NiAl in Pm-3m, in hydrostatic tension
functional: GGA-PBEsol
remark: past the first instability in r2SCAN
hydrostatic tensile stress (at 10% mean linear strain): 26.3 GPa
hydrostatic tensile stress (at 12% mean linear strain): 27.6 GPa
hydrostatic tensile stress (at 14% mean linear strain): 28.3 GPa
hydrostatic tensile stress (at 16% mean linear strain): 28.4 GPa
hydrostatic tensile stress (at 18% mean linear strain): 28.1 GPa
hydrostatic tensile stress (at 20% mean linear strain): 27.4 GPa